First-principles data

## orthorhombic La2Ni2Zn (space group Immm, #71)
r²SCAN+rVV10 results
mean atomic volume: 20.0 A^3/atom

## trigonal PtAu2 (space group P-3m1, #164)
HSE12 results
mean density of states in a window of roughly ±0.4 eV centred on E_F: 0.297 states/eV per atom

## tetragonal MgGa2GeN4 (space group I-42m, #121)
PET-OMAD-S (machine-learned potential) results
remark: without LO-TO splitting
ω_max(Γ): 696 cm⁻¹

## trigonal LaAuZnSb2 (space group P3m1, #156)
PET-OMat-S (machine-learned potential) results
remark: without LO-TO splitting
ω_max(Γ): 167 cm⁻¹

## hexagonal Hf2S (space group P63/mmc, #194)
r2SCAN results
resistivity ρ at 300 K: 44.8 uOhm cm

## hexagonal Mo2SnC (space group P-6m2, #187)
PBEsol results
mean density of states in a window of roughly ±0.2 eV centred on E_F: 0.767 states/eV per atom
average Fermi velocity: 4.321 10⁵ m/s
Voigt–Reuss–Hill shear modulus: 101.5 GPa
Young's modulus E in the Hill approximation: 262.3 GPa
elastic constant C11: 322.9 GPa
elastic constant C12: 152.3 GPa

## Sc6YGaO12 (space group R-3)
SevenNet-l3i5+D3(BJ) (machine-learned potential) results
mean atomic volume: 12.1 A^3/atom

## rhombohedral AlRhF6 (space group R-3, #148)
r2SCAN results
remark: doubtful
directionally averaged hole effective mass (harmonic mean): 6.221 m₀